orthorhombic RbScGaF₇ (No. 38) (+2.4% strain along [001], no Poisson relaxation) was studied in DFT-HSE06, where its computed smallest direct gap equals 6.977 eV, its energy relative to the unstrained cell equals 1.926 meV/atom and its uniaxial stress, positive in tension equals 2.335 GPa.

K2BaPtO4 (I-4m2) (+2% biaxial strain in the (001) plane) was studied in DFT-r2SCAN, where its density of states within about 0.2 eV of the Fermi level equals 1.408 states/eV per atom, its energy relative to the unstrained cell equals 7.519 meV/atom and its mean in-plane stress, positive in tension equals 3.352 GPa.